Computed values

A Zn atom (bonded to 4 O; 2.88 Å from the defect) at an O vacancy holding one H (charge -1; as H on metal; the missing O was bonded to 3 In and 1 Zn; nearest metals In at 1.6 Å, In at 2.0 Å, Zn at 2.1 Å, In at 2.7 Å and In at 3.4 Å) in amorphous 5:1:3 indium-gallium-zinc oxide was studied in HSE06 on r2SCAN geometries (remark: such values missed their lab check; a learned potential made the glass; it may ionize in a larger cell; metals trap two of the electrons, and in HSE06 such forms are almost never as stable as charge +1; the sign means little, as η is near 1), where its ⁶⁷Zn quadrupolar coupling constant C_Q equals -16.8 MHz. Within r2SCAN, a Zn atom (bonded to 4 O; 3.83 Å from the defect) at an O vacancy (charge +2; the missing O was bonded to 1 In, 1 Ga and 2 Zn; nearest metals Zn at 2.1 Å, Zn at 2.3 Å, In at 2.4 Å, Ga at 2.4 Å and Zn at 3.3 Å) in amorphous 2:1:3 indium-gallium-zinc oxide (remark: such values missed their lab check; a learned potential made the glass) is found to have a ⁶⁷Zn quadrupolar coupling constant C_Q of 21.9 MHz and a quadrupolar asymmetry parameter η_Q of 0.64.